compound  space group  case  functional  theoretical smallest direct gap [eV]
Bi2SSe2  Pnma  (010) surface, 6.1 Å film  PBEsol  1.273